First-principles data

* Pt2 adsorbed on single-layer 1T-PtSe<sub>2</sub>, minimum-energy configuration found, non-reacted with the surface: rev-vdW-DF2 (remark: the same calculation in r2SCAN+rVV10 missed its lab check; rests on an intact structure that is metastable against reacting with the surface; the program warned about an electronic state) per-atom atomization energy of the supported cluster, to free atoms and the bare surface 3.52 eV